{"formula": "bare monoclinic ZrO2(-111)", "case": "reaction MoO2Cl2 → MoO2Cl* + Cl* (dissociative adsorption), 1.33 nm² cell", "xc": "ωB97M-V//r2SCAN+rVV10", "remark": "not checked against measurements", "E_ads before reaction (negative = bound) [eV]": -3.05, "energy of the product relative to the separated reactants [eV]": -2.98, "ΔE_rxn from the separated reactants to the product, at the most favourable site found [eV]": -3.21}
{"formula": "clean monoclinic HfO2(-111)", "case": "reaction SiMe3(NMe2) → SiMe3* + NMe2* (dissociative adsorption), 1.31 nm² surface cell", "xc": "rev-vdW-DF2//r2SCAN+rVV10", "remark": "not checked against measurements", "E_ads before reaction (negative = bound) [eV]": -1.13, "energy of the product relative to the separated reactants [eV]": -1.14, "ΔE_rxn from the separated reactants to the product, at the most favourable site found [eV]": -1.54}